When the O-site N dopant in low-density a-InGaZnO₄ (4.75 g/cc) (at an O site originally bonded to Ga at 1.83 Å, Ga at 1.85 Å, Zn at 1.90 Å) is calculated with HISS (remark: a learned potential made the glass; not checked against measurements, and a related check on crystals missed; a single hole may be bound too weakly; one site in one model; includes a lasting rearrangement of the glass), the effective correlation energy U_eff is 1.55 eV.